a Ga dangling bond (backed by two As and one O) with added S near the interface of Al2O3 on cation-terminated In0.5Ga0.5As(001), 0.4 Å into the In0.5Ga0.5As from interface 1, the upper cation-terminated (001) face of In0.5Ga0.5As against Al2O3 by HISS (remark: one site in one model; the site was built around H, so may be tight; a lower structure may be missing; the passivant also bonds to other atoms; not checked against measurements) => Eb(S) at constant q = +1 (vs. free S atom, Eb > 0 means bound) 3.35 eV, Eb(S) at constant q = 0 (vs. free S atom, Eb > 0 means bound) 3.21 eV, Eb(S) at constant q = -1 (vs. free S atom, Eb > 0 means bound) 4.43 eV, binding energy relative to an isolated S atom (positive if bound) with the Fermi level at the valence band maximum of In₀.₅Ga₀.₅As 3.35 eV, S binding energy Eb (free-atom reference, positive if bound, EF at In₀.₅Ga₀.₅As midgap) 3.35 eV, E_bind(S) (isolated-atom reference, exothermic positive, EF = E_CBM of In₀.₅Ga₀.₅As) 3.92 eV